IrCo$_{5}$(010) slab (Cm), 5.1 Å film; DFT-r2SCAN (remark: doubtful: it includes the strain energy of another functional's geometry); surface energy per unit area: 2.49 J m-2
Sr$_{2}$AgGa$_{3}$Al$_{4}$ (P$\bar{4}$m2), cadmium incorporated on the silver sublattice (Cd$_\text{Ag}$), 1 in 4; TM; DOS near E$_{F}$ (about ±0.4 eV): 0.264 states/eV per atom